r2SCAN-D4/SMD//B3LYP-D4 with no outer waters run on aqueous conversion of [Pb(C2H7O7P2)(H2O)4]⁺ (distorted pentagonal pyramidal, singlet, ligand bound by 2 phosphoryl O, protonated at alcohol O and phosphoryl O ×3) to [Pb(C2H7O7P2)(H2O)2]⁺ (seesaw, singlet, ligand bound by 2 phosphoryl O, protonated at alcohol O and phosphoryl O ×3), balanced by liquid water; ligand, in any protonation state: 1-hydroxyethane-1,1-diphosphonate (remark: not checked against measurements) finished: standard Gibbs energy change at 25 °C = -3.9 kJ/mol
LAK on r2SCAN geometries run on amorphous In-Ga-Zn-O (In:Ga:Zn = 5:1:6), O atom (bonded to 2 In and 2 Zn; 3.04 Å from the defect) at an O vacancy holding two H (charge +2; as one H on metal and a hydroxyl; the missing O was bonded to 4 Zn; nearest metals Zn at 1.9 Å, Zn at 1.9 Å, Zn at 2.0 Å, Zn at 2.0 Å and Ga at 3.6 Å) (remark: such values missed their lab check; a learned potential made the glass) finished: quadrupole coupling C_Q of ¹⁷O = -1.50 MHz